Simulation summary

* InAl2BN4 [P-42m], +2% uniaxial strain along [001], other dimensions held: GGA-PBEsol conduction-band effective mass 0.26 m₀
* SrAs [P-62m]: GGA-PBEsol (remark: doubtful) DOS within ~0.4 eV of EF 0.081 states/eV per atom
* AlSb [F-43m]: GGA-PBEsol modulus of rigidity (Hill average) 29.27 GPa, aggregate Young's modulus Y (VRH) 74.37 GPa, elastic stiffness c11 81.12 GPa, elastic stiffness c12 40.38 GPa, elastic stiffness c44 37.33 GPa, Hill-averaged Poisson ratio 0.270 [measured: shear modulus 31.1 GPa (zincblende, isotropic polycrystal average), Young's modulus 83 GPa (polycrystal, 298 K), C11 89.4 GPa (300 K), C12 43.41 GPa (zinc blende, 300 K), C44 41.55 GPa (sphalerite, 300 K, ultrasonic wave propagation), Poisson's ratio 0.33 (zincblende)]
* ordered Mg0.5Zn0.5O [P-4m2], -1.6% biaxial strain in the (100) plane: GGA-PBE average volume per atom 12.0 A^3/atom
* beta-lithium nitride, +3% uniaxial strain along [1-100], other dimensions held: PBE+D4 computed Eg 1.25 eV [measured: unstrained Li3N (P6/mmm): band gap 2.2 eV (300 K)]
* θ-tantalum mononitride [P-6m2]: LDA (remark: doubtful: it includes the strain energy of another functional's geometry) formation energy per atom -1.61 eV per atom [measured: TaN (phase not stated): formation enthalpy -252.3 kJ/mol (298 K)]
* Pt2Cu3 [P-3m1]: SevenNet-0 (machine-learned potential) elastic stiffness c11 151.9 GPa, elastic stiffness c12 143.4 GPa, elastic stiffness c13 83.11 GPa, elastic stiffness c33 237.7 GPa, elastic stiffness c44 -8.52 GPa
* ordered Ge0.125Si0.875 [P3m1]: GGA-PBEsol bulk elastic modulus 91 GPa
* Li2AuSn [F-43m]: LDA computed Eg 0.00 eV
* gray antimony (Sb), -1% biaxial strain in the (10-10) plane: GGA-PBEsol (remark: doubtful) DOS within ~0.2 eV of EF 0.091 states/eV per atom, Drude plasma energy ħω_p averaged over directions 2.619 eV, ρ0λ averaged over transport directions 73.77 10⁻¹⁶ Ω m²
* ordered Ga0.5In0.5P [P3m1]: GGA-PBEsol formation energy per atom -0.26 eV per atom
* ordered Sc0.5In0.5N [R-3m]: PET-OMat-S (machine-learned potential) modulus of rigidity (Hill average) 107.1 GPa, aggregate Young's modulus Y (VRH) 267.6 GPa, elastic stiffness c11 344.9 GPa, elastic stiffness c12 104.8 GPa, elastic stiffness c13 89.62 GPa, elastic stiffness c33 344.6 GPa